Relaxed structures from a DFT study of La on Si's site near the interface of Si4O5N2 on Si(001)

They can include metastable forms and reference structures, such as a clean host or a free molecule. Learned potentials proposed many of the starting structures, and made any amorphous part.

A periodic cell (H12LaN44O108Si307, charge +1), relaxed in HSE06:
472
Lattice="11.5491 11.5491 0 -11.5491 11.5491 0 -0.5436 -0.5228 28.8671" pbc="T T T"
O -0.622 7.514 0.226
O -0.65 18.808 0.165
O 3.304 11.339 0.335
O 0.395 11.418 0.324
O -11.19 11.338 0.354
O -8.281 11.324 0.357
Si 10.28 11.313 0.521
Si -1.244 11.511 0.503
O 5.098 6.037 0.594
Si 4.943 11.248 0.611
Si -6.638 11.262 0.644
Si -2.307 15.383 0.554
O 5.144 17.592 0.628
Si 1.926 3.594 0.695
Si -6.973 7.559 0.686
Si 4.549 7.556 0.664
Si 2.24 15.13 0.675
Si -6.611 14.841 0.789
Si 5.253 14.862 0.828
Si -2.57 3.383 0.875
Si -2.094 18.966 0.994
Si 2.276 19.153 1.048
O -1.794 4.739 1.093
Si 2.262 7.612 1.071
Si -2.048 7.677 1.068
Si 1.848 11.386 1.133
Si -9.726 11.361 1.167
O 5.588 8.093 1.8
Si -2.003 13.382 1.829
O -5.992 8.087 1.873
Si -2.002 9.752 2.031
Si -6.153 16.768 2.021
Si 1.83 17.085 2.05
Si -2.002 21.071 2.002
Si 1.792 5.562 2.097
Si -6.131 13.045 2.122
Si 5.466 13.013 2.13
Si 9.504 13.053 2.105
Si 5.511 16.813 2.056
Si -2.175 17.048 2.223
Si 1.822 1.838 2.276
Si -6.028 9.682 2.311
Si 5.531 9.667 2.283
Si 1.852 13.404 2.251
Si -2.02 5.826 2.405
Si 1.808 9.462 2.398
Si 1.816 20.98 2.415
Si -4.009 13.296 3.249
Si -4.101 5.613 3.433
Si 7.597 9.64 3.412
Si -3.953 9.698 3.422
Si 7.478 13.221 3.399
Si -0.195 13.439 3.417
Si -4.19 17.128 3.389
Si -0.141 17.112 3.427
Si -0.157 1.864 3.525
Si 3.645 5.59 3.547
Si 3.679 17.112 3.537
Si -0.207 21.007 3.547
Si -0.049 5.663 3.591
Si -0.204 9.513 3.556
Si 3.689 9.575 3.743
Si -7.874 13.271 3.671
Si 3.697 13.288 3.653
Si -7.862 9.576 3.77
Si -4.027 7.639 4.726
Si 7.486 7.583 4.7
Si -4.067 15.205 4.74
Si 11.354 11.433 4.847
Si -3.996 11.527 4.837
Si -0.182 11.496 4.811
Si 7.504 15.213 4.779
Si -0.195 19.041 4.825
Si -0.174 3.742 4.93
Si 3.695 3.698 4.934
Si 3.703 7.538 4.903
Si -0.164 7.596 4.918
Si 7.55 11.423 4.904
Si 3.706 15.242 4.942
Si -0.172 15.27 4.873
Si 3.712 19.07 4.893
Si -7.913 11.451 5.088
Si 3.647 11.453 5.061
Si -2.151 19.075 6.136
Si -2.137 3.711 6.213
Si -5.896 7.565 6.2
Si -2.139 7.565 6.182
Si 5.644 7.564 6.202
Si 9.467 11.436 6.24
Si -2.085 11.473 6.196
Si -5.911 15.228 6.23
Si 1.745 15.245 6.25
Si 5.643 15.236 6.245
Si -2.144 15.259 6.164
Si 1.739 19.083 6.195
Si 1.758 3.696 6.275
Si 1.768 7.582 6.251
Si -9.88 11.435 6.295
Si -5.9 11.441 6.252
Si 5.629 11.414 6.277
Si 1.675 11.46 6.27
Si -2.112 9.516 7.531
Si 9.44 9.463 7.53
Si -2.134 17.181 7.546
Si 1.724 1.789 7.641
Si -5.897 5.642 7.573
Si 1.749 5.649 7.605
Si -2.131 5.651 7.57
Si -5.924 9.491 7.568
Si 1.725 9.517 7.577
Si 5.614 9.471 7.591
Si -5.929 13.33 7.615
Si 1.73 13.347 7.628
Si 5.63 13.325 7.616
Si 9.451 13.344 7.604
Si -2.099 13.36 7.581
Si -5.904 17.182 7.564
Si 1.746 17.186 7.591
Si 1.711 21.017 7.554
Si -0.192 5.646 8.944
Si 3.702 5.642 8.933
Si -7.896 9.498 8.88
Si -4.011 9.506 8.929
Si -0.192 9.507 8.916
Si 3.654 9.509 8.909
Si 7.54 9.49 8.931
Si -7.87 13.309 8.941
Si 3.682 13.315 8.936
Si -0.198 17.187 8.929
Si 3.698 17.193 8.927
Si -0.192 21.03 8.914
Si -0.184 1.786 8.98
Si -4.016 5.644 8.969
Si -4.015 13.318 8.953
Si -0.186 13.338 8.963
Si 7.535 13.313 8.966
Si -4.017 17.186 8.954
Si -0.174 -0.162 10.319
Si -4.024 3.691 10.286
Si -0.174 3.707 10.307
Si -7.887 7.603 10.263
Si -4.016 7.596 10.292
Si -0.175 7.604 10.28
Si 3.657 7.602 10.273
Si 7.529 7.582 10.291
Si -7.887 11.383 10.292
Si -4.026 11.403 10.332
Si -0.175 11.403 10.322
Si 3.669 11.397 10.304
Si 7.527 11.391 10.335
Si -7.866 15.235 10.272
Si -4.028 15.24 10.277
Si 3.689 15.238 10.268
Si -0.173 15.253 10.295
Si -0.175 19.136 10.28
Si -2.111 3.654 11.623
Si 1.771 3.666 11.643
Si -2.085 7.618 11.635
Si -5.964 7.67 11.613
Si 5.582 7.666 11.616
Si -5.949 15.24 11.628
Si -2.112 15.198 11.611
Si 1.773 15.214 11.633
Si 5.603 15.239 11.63
Si -2.087 19.16 11.631
Si 1.742 7.565 11.662
Si -9.785 11.381 11.689
Si -5.983 11.394 11.668
Si -2.094 11.402 11.689
Si 1.764 11.386 11.691
Si 5.573 11.396 11.675
Si 9.459 11.398 11.689
Si 1.747 19.112 11.655
Si -2.064 5.625 12.842
Si -6.004 5.699 12.838
Si 5.535 5.697 12.842
Si -2.068 17.164 12.832
Si 1.753 5.594 12.966
Si -5.983 13.316 13.011
Si 5.572 13.317 13.019
Si 1.759 17.139 12.957
Si -2.103 1.769 13.054
Si 1.747 1.759 13.059
Si -9.746 9.463 13.077
Si -5.93 9.529 13.114
Si -2.102 9.501 13.08
Si 1.8 9.467 13.081
Si 5.616 9.527 13.115
Si 9.448 9.496 13.075
Si -2.106 13.319 13.051
Si 1.749 13.311 13.055
Si -4.031 5.783 14.033
Si -4.035 17.324 14.025
Si -0.214 5.443 14.249
Si -0.213 16.983 14.231
Si 3.695 5.674 14.302
Si 3.704 17.218 14.291
Si -0.185 1.714 14.435
Si -0.153 9.42 14.398
Si -4.069 13.278 14.372
Si -0.184 13.259 14.426
Si 7.486 13.282 14.38
Si -7.87 13.367 14.426
Si 3.679 13.362 14.425
Si -0.151 20.968 14.39
Si -7.835 9.458 14.519
Si 3.71 9.458 14.522
Si -3.993 9.628 14.519
Si 7.556 9.626 14.511
Si -4.213 3.871 15.278
Si -4.227 15.412 15.27
Si -0.124 7.364 15.53
Si -0.125 18.905 15.507
Si -4.016 7.545 15.587
Si 7.529 7.54 15.57
Si 3.604 3.81 15.737
Si 3.612 15.355 15.727
Si -0.268 3.618 15.829
Si -7.798 7.463 15.849
Si -11.736 11.315 15.794
Si -0.19 11.318 15.796
Si 3.73 11.45 15.802
Si -7.807 11.453 15.798
Si -0.272 15.16 15.813
Si 3.738 7.469 15.863
Si -3.933 11.544 16.05
Si 7.617 11.537 16.047
Si -2.483 3.863 16.749
Si -2.49 15.399 16.73
Si -2.066 18.611 16.746
Si -2.064 7.073 16.773
Si -5.932 15.994 16.782
Si 5.62 15.996 16.778
Si -5.763 6.795 16.946
Si 5.783 6.795 16.932
Si 1.693 6.87 16.917
H -9.822 13.271 16.948
Si 1.702 18.395 16.873
Si 1.742 11.749 16.999
Si -9.797 11.772 16.977
H 1.724 13.248 16.986
Si 1.698 15.909 17.029
Si 1.699 4.371 17.054
Si -5.975 11.514 17.307
Si 5.569 11.507 17.298
N -2.258 5.425 17.43
N -2.26 16.963 17.395
Si -1.877 11.518 17.459
Si 9.672 11.494 17.458
O -3.253 2.745 17.755
O -3.264 14.299 17.75
O 1.39 7.817 18.228
O -6.181 10.119 18.205
O 5.35 10.117 18.201
O 1.413 19.334 18.188
O -5.515 15.499 18.325
O 6.037 15.496 18.319
N -1.796 7.64 18.405
O -2.09 10.24 18.436
O 9.441 10.209 18.416
N -5.913 12.899 18.417
N 5.634 12.897 18.402
N -1.797 19.171 18.376
O -1.311 1.06 18.546
O 1.972 3.72 18.543
O -5.262 6.968 18.507
O 6.286 6.976 18.487
O -1.314 12.675 18.511
O 1.968 15.269 18.524
Si -4.658 14.146 18.589
Si 6.891 14.142 18.578
Si -1.859 17.554 18.927
Si -1.857 6.022 18.961
Si -9.699 11.505 19.298
Si 1.835 11.506 19.331
Si -2.174 8.95 19.404
Si -2.174 20.47 19.383
O -0.437 5.465 19.497
O -8.114 8.657 19.544
Si -7.12 9.943 19.542
Si 4.421 9.948 19.546
O -0.434 17 19.457
O 3.413 8.674 19.567
N -7.991 11.445 19.593
N 3.547 11.451 19.592
Si 1.829 19.904 19.627
Si 1.809 8.373 19.678
Si -7.019 12.872 19.781
Si 4.522 12.875 19.762
N 1.044 1.484 19.919
Si -4.414 7.078 19.886
N -10.364 9.974 19.907
N 1.037 13.047 19.925
Si -4.418 18.615 19.869
Si -0.672 1.272 20.041
Si 1.908 3.041 20.018
N -3.757 8.681 20.009
N 7.796 8.665 20.002
N 1.179 9.994 20.011
Si -0.688 12.88 20.013
Si 1.912 14.601 20.002
N -3.064 5.955 20.148
O -4.15 13.857 20.088
O 7.384 13.86 20.081
N -3.069 17.485 20.108
N 3.475 14.085 20.54
N -8.083 14.066 20.562
O 1.352 18.66 20.647
O 1.354 7.115 20.686
O -1.181 9.036 20.735
O -1.158 20.543 20.692
Si 0.443 5.718 20.84
O -6.144 9.712 20.811
O 5.411 9.714 20.8
O -4 11.248 20.833
O 7.553 11.247 20.806
Si 0.438 17.264 20.802
O -1.44 2.438 20.866
H 6.134 6.837 20.917
H -5.4 6.861 20.949
O -0.952 11.544 20.869
O -1.404 14.042 20.895
O 1.321 15.858 20.949
O 1.31 4.298 20.967
O 10.696 11.501 20.956
Si -4.543 9.747 21.073
Si 7.014 9.742 21.059
Si -0.105 10.204 21.135
Si -0.039 21.665 21.098
Si -4.513 12.742 21.227
Si 7.016 12.73 21.204
N -6.192 12.717 21.33
N 5.342 12.703 21.307
Si -2.522 5.659 21.744
Si -2.539 17.206 21.71
Si 3.868 13.177 22.041
N -0.803 17.426 22.027
N -0.797 5.911 22.069
H -8.647 12.04 22.064
H 2.871 12.107 22.067
Si -7.687 13.148 22.058
Si -2.335 2.648 22.219
O -2.894 4.158 22.205
Si -2.31 14.237 22.249
O -2.935 15.716 22.184
O -3.566 13.221 22.445
O 7.926 13.227 22.436
O -10.797 10.089 22.522
O -3.458 18.243 22.547
O -3.436 6.672 22.625
O -4.242 9.255 22.604
O 7.316 9.266 22.592
O 0.547 10.398 22.616
Si -4.31 7.818 23.336
Si 7.223 7.814 23.305
O -5.888 7.407 23.408
O 5.635 7.44 23.355
O -1.441 2.385 23.515
O -7.631 13.573 23.63
O 3.978 13.606 23.616
O -1.411 14.054 23.572
H 1.3 16.358 23.709
Si -0.624 17.69 23.726
H 1.298 4.807 23.787
Si -0.58 6.201 23.762
Si -10.503 10.717 24.009
Si 0.99 10.945 24.097
O -0.815 19.267 24.102
O -0.149 0.213 24.18
O -0.799 7.764 24.181
N 0.869 5.536 24.338
O 3.247 8.17 24.293
O 2.484 11.554 24.32
N 0.821 16.991 24.334
H -4.395 4.447 24.425
O -8.299 8.022 24.378
O -9.108 11.491 24.358
H -4.523 15.906 24.375
O -1.876 5.529 24.536
O -1.941 17.051 24.451
O 0.005 12.13 24.55
Si -0.938 1.475 24.747
Si -6.805 7.504 24.733
Si 4.7 7.543 24.67
Si -8.028 12.593 24.905
Si 3.601 12.594 24.871
Si -1.079 13.252 24.925
N -3.732 19.281 24.913
N -3.715 7.787 24.954
N 0.875 9.555 25.072
N 0.899 20.946 25.087
N -4.482 16.492 25.195
N -4.323 4.946 25.303
Si -3.194 17.617 25.312
O 4.584 6.067 25.364
Si -3.114 6.175 25.374
Si -0.654 8.876 25.358
O -1.797 10.018 25.378
O -6.71 11.807 25.439
O 4.9 11.752 25.352
Si -0.635 20.263 25.369
O -6.847 6.032 25.451
Si 2.211 8.592 25.491
Si -9.346 8.431 25.568
O 9.804 9.867 25.552
O -2.366 12.543 25.612
O 9.329 12.456 25.644
O -0.111 2.436 25.686
N -6.169 8.641 25.85
N 5.38 8.628 25.828
Si 1.325 5.672 26.006
Si 7.065 8.819 26.029
N 7.292 10.543 26.009
O -0.485 14.301 25.99
Si 1.33 17.054 25.981
Si -4.496 8.883 26.062
N -4.306 10.605 26.062
O -8.555 13.538 26.103
O 3.124 13.502 26.126
O 1.863 7.192 26.196
Si -2.673 11.087 26.245
Si -5.865 16.719 26.18
Si -5.733 5.161 26.253
Si 8.916 11.012 26.275
O 1.833 18.563 26.256
O 2.425 4.545 26.383
O 2.49 15.994 26.391
O 2.975 9.481 26.593
Si 5.901 11.403 26.591
O -8.609 9.328 26.679
Si -5.682 11.498 26.672
O -0.619 19.42 26.742
O -0.71 8.219 26.827
N 5.157 15.227 26.814
N -6.547 15.277 26.832
N -2.689 17.705 26.934
Si 3.288 3.334 26.993
N 0.009 5.546 27.026
N -2.596 6.233 27.013
Si 3.442 14.839 27.009
N -0.014 16.765 27.026
La -1.283 3.631 27.066
Si -7.109 9.103 27.199
Si 4.428 9.107 27.161
O 6.431 12.798 27.211
O -5.174 12.889 27.327
Si -0.423 15.129 27.367
O -5.274 17.603 27.425
Si -1.098 18.03 27.429
O -5.159 5.978 27.548
Si -1.003 6.771 27.484
O 7.464 8.384 27.548
O -4.095 8.409 27.57
O -2.32 11.063 27.835
N -6.49 10.548 27.903
N 5.098 10.529 27.874
O 9.167 11.068 27.897
Si 6.106 14.227 27.873
Si -3.929 18.347 27.936
Si -3.871 6.853 28.014
Si -5.614 14.33 27.97
O -7.144 7.886 28.246
O 4.285 7.909 28.214
O -1.766 15.058 28.235
O -3.865 3.095 28.32
O 0.696 14.413 28.278
H 1.237 7.307 28.565
O -4.263 14.972 28.603
H 1.201 18.854 28.563
O 0.043 2.905 28.698
N 2.916 3.007 28.684
N 3.24 14.546 28.726

A periodic cell (H12LaN44O108Si307, net moment 1 μB), relaxed in HSE06:
472
Lattice="11.5491 11.5491 0 -11.5491 11.5491 0 -0.5436 -0.5228 28.8671" pbc="T T T"
O -0.692 7.398 0.191
O -0.644 18.802 0.167
O -11.11 11.249 0.324
O 0.396 11.368 0.332
O -8.234 11.294 0.365
O 3.315 11.328 0.353
Si -1.247 11.434 0.503
O 5.111 6.045 0.598
Si -6.595 11.252 0.65
Si 4.958 11.274 0.631
Si 10.354 11.277 0.556
Si -2.282 15.353 0.555
O 5.194 17.598 0.632
Si 2.042 3.57 0.744
Si -6.957 7.552 0.691
Si 4.558 7.563 0.66
Si 2.244 15.126 0.67
O -1.935 2.763 0.839
Si -6.532 14.836 0.804
Si 5.273 14.888 0.801
Si -3.097 3.913 1
Si -2.131 7.527 1.011
Si -2.087 18.941 1.006
Si 2.263 7.591 1.052
Si 1.853 11.36 1.139
Si 2.292 19.133 1.059
Si -9.681 11.326 1.169
O 5.568 8.091 1.826
Si -1.982 13.335 1.823
O -5.98 8.087 1.877
Si -2.012 9.627 2.001
Si 9.703 13.085 1.987
Si -6.138 16.777 2.026
Si -1.98 21.04 1.997
Si 1.806 5.543 2.094
Si -6.081 13.033 2.131
Si 5.528 13.044 2.111
Si 5.506 16.814 2.08
Si 1.821 17.071 2.055
Si 1.869 13.388 2.239
Si -2.173 17.017 2.224
Si -2.215 5.655 2.324
Si -6.008 9.676 2.325
Si 5.546 9.672 2.292
Si -9.664 13.347 2.303
Si 1.818 9.434 2.398
Si 1.841 20.957 2.435
Si -3.974 13.286 3.258
Si 7.616 13.27 3.274
Si 7.622 9.645 3.406
Si -3.939 9.68 3.435
Si -0.176 13.41 3.411
Si -4.18 17.132 3.396
Si -0.144 17.089 3.432
Si -0.099 1.795 3.539
Si -0.143 5.553 3.457
Si -4.182 5.681 3.527
Si -0.21 9.456 3.531
Si 3.665 17.109 3.539
Si 3.65 5.582 3.554
Si 3.737 13.283 3.623
Si -0.192 20.973 3.553
Si 3.7 9.567 3.746
Si -7.818 13.244 3.684
Si -7.84 9.56 3.786
Si 7.496 7.591 4.7
Si -4.054 15.201 4.741
Si -0.205 7.5 4.835
Si -4.066 7.666 4.791
Si -3.973 11.515 4.84
Si -0.177 11.453 4.789
Si 7.593 11.478 4.841
Si 7.514 15.208 4.756
Si -0.187 19.017 4.834
Si -0.165 3.698 4.899
Si 3.708 7.527 4.904
Si -7.839 15.232 4.933
Si -0.164 15.242 4.869
Si 3.716 15.228 4.932
Si 3.714 19.057 4.91
Si -0.159 22.938 4.863
Si 3.666 11.456 5.047
Si -7.885 11.432 5.106
Si -2.145 19.066 6.139
Si -2.129 3.699 6.191
Si -2.137 7.545 6.176
Si 1.736 7.536 6.199
Si -5.918 7.572 6.247
Si 5.652 7.557 6.2
Si 1.685 11.44 6.247
Si 5.669 11.421 6.235
Si 9.48 11.428 6.223
Si -2.066 11.455 6.196
Si -5.899 15.22 6.232
Si -2.133 15.247 6.165
Si 1.756 15.225 6.243
Si 5.658 15.22 6.232
Si 1.743 19.068 6.206
Si 1.76 3.688 6.258
Si -9.855 11.408 6.308
Si -5.876 11.424 6.264
Si -2.097 9.496 7.527
Si 1.717 9.482 7.536
Si 9.443 9.46 7.523
Si -2.126 17.171 7.546
Si 1.728 1.779 7.63
Si -5.891 5.622 7.575
Si -2.123 5.631 7.562
Si 1.755 5.632 7.594
Si -5.928 9.491 7.601
Si 5.628 9.48 7.565
Si -5.919 13.321 7.615
Si -2.091 13.345 7.579
Si 1.732 13.324 7.617
Si 5.635 13.312 7.604
Si 9.458 13.334 7.589
Si -5.894 17.175 7.563
Si 1.755 17.165 7.591
Si 1.724 20.999 7.569
Si -0.186 5.633 8.937
Si 3.707 5.635 8.926
Si -7.896 9.492 8.906
Si -3.997 9.49 8.932
Si -0.181 9.496 8.908
Si 3.654 9.493 8.872
Si 7.544 9.483 8.923
Si -7.867 13.303 8.935
Si 3.686 13.297 8.924
Si -0.19 17.176 8.928
Si 3.705 17.174 8.929
Si -0.19 21.025 8.913
Si -0.181 1.777 8.971
Si -4.007 5.627 8.966
Si -4.006 13.307 8.953
Si -0.179 13.328 8.96
Si 7.541 13.302 8.955
Si -4.009 17.176 8.954
Si -0.172 -0.167 10.316
Si -4.019 3.676 10.282
Si -0.168 3.696 10.301
Si -7.88 7.587 10.27
Si -4.007 7.58 10.292
Si -0.167 7.593 10.273
Si 3.664 7.598 10.258
Si 7.535 7.576 10.287
Si -7.89 11.384 10.3
Si -4.018 11.391 10.332
Si -0.169 11.392 10.317
Si 3.666 11.377 10.286
Si 7.531 11.383 10.328
Si -7.861 15.227 10.267
Si -4.021 15.23 10.278
Si -0.168 15.242 10.294
Si 3.692 15.218 10.265
Si -0.17 19.129 10.277
Si -2.105 3.643 11.619
Si 1.775 3.658 11.639
Si -2.076 7.608 11.632
Si -5.957 7.656 11.616
Si 5.585 7.659 11.609
Si -5.945 15.232 11.625
Si -2.106 15.19 11.612
Si 1.777 15.204 11.633
Si 5.606 15.226 11.627
Si -2.083 19.153 11.629
Si 1.75 7.56 11.653
Si -9.788 11.378 11.694
Si -5.979 11.387 11.667
Si -2.086 11.394 11.687
Si 1.769 11.377 11.686
Si 5.57 11.383 11.663
Si 9.461 11.391 11.686
Si 1.75 19.103 11.656
Si -2.058 5.614 12.838
Si -6 5.686 12.838
Si 5.538 5.691 12.838
Si -2.064 17.158 12.832
Si 1.758 5.588 12.96
Si -5.98 13.309 13.012
Si 5.571 13.303 13.013
Si 1.761 17.131 12.957
Si -2.101 1.76 13.053
Si 1.747 1.756 13.061
Si -9.745 9.457 13.077
Si -5.927 9.521 13.112
Si -2.097 9.494 13.077
Si 1.804 9.46 13.077
Si 5.618 9.52 13.11
Si 9.45 9.49 13.074
Si -2.102 13.311 13.051
Si 1.752 13.302 13.054
Si -4.025 5.773 14.03
Si -4.032 17.319 14.022
Si -0.208 5.437 14.246
Si -0.211 16.979 14.234
Si 3.698 5.67 14.298
Si 3.705 17.212 14.29
Si -0.184 1.709 14.437
Si -0.149 9.416 14.397
Si -4.065 13.272 14.373
Si -0.18 13.254 14.428
Si 7.486 13.273 14.376
Si -7.869 13.362 14.425
Si 3.679 13.355 14.425
Si -0.15 20.962 14.393
Si -7.833 9.454 14.518
Si 3.713 9.453 14.52
Si -3.989 9.623 14.515
Si 7.557 9.621 14.51
Si -4.214 3.861 15.275
Si -4.225 15.408 15.268
Si -0.121 7.358 15.527
Si -0.125 18.9 15.513
Si -4.012 7.539 15.578
Si -4.018 19.084 15.569
Si 3.604 3.807 15.733
Si 3.61 15.35 15.727
Si -0.268 3.614 15.829
Si -7.799 7.459 15.847
Si -11.737 11.31 15.796
Si -0.188 11.314 15.797
Si -7.809 11.449 15.798
Si 3.729 11.444 15.804
Si -0.271 15.157 15.817
Si 3.739 7.465 15.86
Si 7.615 11.533 16.049
Si -3.931 11.538 16.052
Si -2.484 3.858 16.748
Si -2.491 15.397 16.733
Si -2.061 7.07 16.769
Si -5.933 15.993 16.776
Si 5.62 15.993 16.774
Si -2.067 18.607 16.752
Si -5.76 6.792 16.936
Si 5.783 6.792 16.93
Si 1.694 6.868 16.917
Si 1.702 18.395 16.88
Si 1.742 11.742 17.005
Si -9.798 11.763 16.983
H 1.726 13.241 16.993
H -9.822 13.262 16.955
Si 1.698 15.906 17.035
Si 1.699 4.368 17.054
Si -5.977 11.511 17.306
Si 5.566 11.507 17.302
N -2.258 5.422 17.422
N -2.266 16.96 17.403
Si -1.874 11.514 17.463
Si 9.671 11.493 17.46
O -3.257 2.746 17.759
O -3.266 14.295 17.752
O 1.391 7.822 18.224
O -6.189 10.116 18.201
O 5.347 10.117 18.203
O 1.413 19.338 18.192
O -5.519 15.498 18.32
O 6.033 15.496 18.317
N -1.788 7.636 18.401
O -2.076 10.233 18.436
O 9.443 10.208 18.42
N -5.913 12.895 18.419
N 5.628 12.896 18.407
N -1.803 19.169 18.383
O -1.315 1.065 18.544
O 1.976 3.712 18.54
O -5.257 6.972 18.493
O 6.285 6.975 18.486
O -1.318 12.667 18.522
O 1.966 15.266 18.53
Si -4.663 14.146 18.589
Si 6.886 14.142 18.581
Si -1.87 17.552 18.936
Si -1.855 6.017 18.954
Si -9.704 11.502 19.307
Si 1.831 11.501 19.339
Si -2.165 8.943 19.404
Si -2.178 20.471 19.389
O -0.434 5.459 19.485
Si -7.123 9.942 19.543
Si 4.417 9.947 19.548
O -0.442 16.998 19.462
O -8.119 8.657 19.552
O 3.411 8.672 19.567
N -7.995 11.443 19.595
N 3.543 11.449 19.596
Si 1.824 19.905 19.636
Si 1.807 8.369 19.68
Si -7.022 12.87 19.783
Si 4.517 12.875 19.769
N 1.039 1.482 19.922
Si -4.412 7.079 19.876
N -10.368 9.974 19.925
N 1.033 13.043 19.93
Si -4.425 18.617 19.872
Si -0.68 1.278 20.042
Si 1.907 3.038 20.018
N -3.753 8.682 19.997
N 7.79 8.667 20.005
N 1.18 9.99 20.023
Si -0.691 12.871 20.025
Si 1.905 14.598 20.009
N -3.067 5.952 20.134
O -4.16 13.873 20.092
O 7.376 13.861 20.084
N -3.081 17.484 20.117
N 3.466 14.081 20.549
N -8.084 14.064 20.562
O 1.346 18.658 20.65
O 1.351 7.108 20.68
O -1.178 9.031 20.74
O -1.164 20.546 20.7
Si 0.437 5.711 20.837
O -6.138 9.715 20.803
O 5.405 9.713 20.802
O 7.545 11.25 20.805
O -3.999 11.261 20.804
Si 0.428 17.265 20.808
O -1.444 2.443 20.871
H 6.122 6.844 20.917
H -5.411 6.863 20.926
O -0.944 11.539 20.889
O 10.678 11.504 20.948
O -1.41 14.036 20.899
O 1.306 4.293 20.961
O 1.309 15.855 20.953
Si 7.008 9.745 21.062
Si -4.535 9.757 21.057
Si -0.051 21.674 21.11
Si -0.1 10.195 21.156
Si -4.515 12.746 21.223
Si 7.011 12.732 21.209
N -6.193 12.714 21.33
N 5.336 12.702 21.315
Si -2.534 5.662 21.738
Si -2.552 17.21 21.723
N -0.816 17.44 22.027
N -0.806 5.902 22.054
H -8.647 12.044 22.068
H 2.865 12.094 22.071
Si -7.686 13.15 22.062
Si 3.858 13.17 22.05
Si -2.343 2.656 22.226
O -2.918 4.16 22.188
O -2.93 15.715 22.198
Si -2.31 14.232 22.258
O -3.57 13.219 22.444
O 7.923 13.227 22.439
O -10.829 10.13 22.543
O -3.467 6.692 22.577
O -4.221 9.282 22.587
O 7.307 9.272 22.594
O 0.553 10.379 22.639
O -3.479 18.247 22.555
Si -4.32 7.84 23.312
Si 7.21 7.825 23.319
O -5.911 7.477 23.364
O 5.622 7.454 23.374
O -1.454 2.402 23.524
O -7.624 13.578 23.631
O 3.956 13.601 23.623
O -1.408 14.032 23.574
H 1.239 16.318 23.72
Si -0.632 17.717 23.723
H 1.168 4.668 23.839
Si -0.594 6.176 23.755
Si -10.52 10.758 24.03
Si 1.003 10.919 24.128
O -0.809 19.293 24.101
O -0.136 0.281 24.223
O -0.775 7.747 24.161
H -4.46 4.447 24.331
N 0.845 5.488 24.334
O -8.326 8.102 24.344
O 3.231 8.15 24.335
O 2.507 11.517 24.345
N 0.815 17.015 24.316
O -9.105 11.504 24.359
H -4.522 15.931 24.375
O -1.949 17.081 24.448
O -1.93 5.537 24.465
O 0.033 12.126 24.564
Si -6.84 7.551 24.683
Si 4.697 7.554 24.698
Si -0.956 1.53 24.787
N -3.729 7.786 24.924
Si -8.021 12.599 24.91
Si 3.591 12.6 24.893
Si -1.064 13.239 24.934
N -3.739 19.309 24.924
N 0.868 9.534 25.109
N 0.881 20.987 25.103
N -4.414 4.97 25.194
N -4.48 16.514 25.197
O -6.937 6.056 25.339
Si -3.163 6.144 25.325
Si -3.199 17.644 25.319
O 4.588 6.08 25.396
Si -0.663 8.836 25.363
O -1.792 9.993 25.373
O -6.704 11.806 25.434
O 4.923 11.828 25.404
Si -0.645 20.287 25.374
Si 2.186 8.546 25.534
O 9.788 9.886 25.537
Si -9.357 8.471 25.56
O -2.342 12.521 25.624
O -0.175 2.509 25.739
O 9.329 12.477 25.69
N -6.183 8.642 25.837
N 5.378 8.662 25.834
Si 1.262 5.601 26.021
Si -4.505 8.878 26.037
Si 7.06 8.855 26.047
N -4.301 10.6 26.037
O -0.486 14.312 25.983
Si 1.317 17.082 25.964
Si -5.818 5.191 26.144
N 7.297 10.583 26.058
O -8.544 13.539 26.109
O 3.057 13.507 26.123
O 1.788 7.14 26.198
Si -2.664 11.061 26.243
Si -5.858 16.725 26.195
O 1.823 18.592 26.226
Si 8.933 11.024 26.316
O 2.42 4.532 26.417
O 2.454 16.007 26.375
O 2.954 9.433 26.639
Si 5.935 11.49 26.644
O -8.61 9.348 26.68
Si -5.668 11.493 26.661
N 5.083 15.263 26.738
O -0.629 19.438 26.744
O -0.759 8.14 26.811
N -6.528 15.272 26.832
N -2.691 17.723 26.938
Si 3.307 3.33 27.009
N -0.064 5.439 27.018
N -2.668 6.178 26.966
Si 3.4 14.849 26.994
N -0.02 16.783 27.013
Si -7.11 9.108 27.196
Si 4.437 9.143 27.175
O 6.493 12.898 27.25
La -1.353 3.451 27.324
O -5.151 12.884 27.307
O -5.266 6.069 27.404
Si -1.067 6.676 27.442
Si -0.41 15.143 27.359
O -5.267 17.603 27.442
Si -1.1 18.045 27.43
O -4.091 8.413 27.542
O 7.457 8.395 27.561
O -2.317 11.023 27.834
Si 6.1 14.371 27.824
Si -3.941 6.834 27.942
N -6.467 10.545 27.898
N 5.097 10.581 27.882
O 9.228 11.028 27.922
Si -3.928 18.358 27.949
Si -5.577 14.324 27.958
O -4.013 3.569 28.227
O 4.34 7.944 28.239
O -1.737 15.068 28.249
O -7.161 7.907 28.26
O 0.712 14.421 28.26
H 1.192 7.286 28.564
O -4.218 14.961 28.574
H 1.217 18.847 28.575
O 0.196 2.868 28.721
N -8.55 14.535 28.705
N 3.237 14.564 28.719
